Simulation summary

PET-OMat-S (machine-learned potential) gives the (010) surface of HfTi2NbN4 in C2/m (4.6 Å film) a surface energy σ of 2.52 J m-2.
r2SCAN meta-GGA gives a two-dimensional structure of Hf2S6Ti in C2/m (2 layers) an average electron effective mass of 0.58 m_0.
HSE06 hybrid DFT predicts that a two-dimensional structure of ordered Al0.5Ga0.5Te0.5Se0.25S0.25 has a calculated band gap of 1.91 eV.
GGA-PBE gives the ordered AlP0.5As0.5 (100) surface in P-4m2 (9.9 Å film) an electron affinity (EA) of 4.60 eV.
GGA-PBEsol gives Sn substituting for In in chalcopyrite CuInSe2 in I-42d (under +1.5% of biaxial strain in the (001) plane, 12.5% Sn) a calculated E_LUMO − E_HOMO of 0.000 eV.
PBE+D3(BJ) gives a sheet of In2SeS in R3m (2 layers) a mean nearest-neighbour (NN) spacing of 2.599 Å, a thickness between the outermost atoms of 13.39 Å and a mean layer spacing of 8.020 Å.
MACE-MPA-0 (machine-learned potential) predicts that the GaIn2Te3 (100) surface in Immm (6.5 Å film) has a surface energy σ of 0.30 J m-2.
GGA-PBEsol predicts that ScGaO3 in R3c has a mixing energy relative to Sc2O3 and Ga2O3 in the R-3c structure of 29.24 meV per atom.